Simulation summary

r2SCAN+rVV10 predicts that the ZnTe(110)/Bi2O2Te(103) interface has an ideal work of separation (W_sep) of 0.574 J m-2, a shortest nearest-neighbor distance across the interface of 1.97 Å and a dipole potential step across the interface of 0.612 eV.
r2SCAN+rVV10 gives Fd-3m Si(110) on Pna21 CdP2(100) an ideal work of separation (W_sep) of 1.43 J m-2, a shortest nearest-neighbor distance across the interface of 2.34 Å and a dipole potential step across the interface of 1.07 eV.
r2SCAN+rVV10 predicts that Fm-3m Au(111) on Immm V3B4(001) has an ideal work of separation (W_sep) of 3.49 J m-2, a shortest nearest-neighbor distance across the interface of 2.57 Å and a contact potential difference Φ(Au) − Φ(V3B4) of 1.13 eV.
r2SCAN+rVV10 gives the SrTe(100)/Sr4P2O(001) interface an ideal work of separation (W_sep) of 0.987 J m-2, a shortest nearest-neighbor distance across the interface of 3.13 Å and a dipole potential step across the interface of 0.890 eV.